Computed values

CrRuSb$_2$ in Pmc2$_1$, parallel spin alignment by r2SCAN => total magnetic moment per atom 0.80 Bohr magnetons per atom